Calculated properties

Formula	Space group	System	Theory	Calculated bandgap energy [eV]
monoclinic InAuZrTe₃	P2₁/m, No. 11	(010)-oriented surface, slab thickness = 6.1 Å	HISS	0.0
Cs3AgAuI	C2/c	-	DFT-LDA	1.7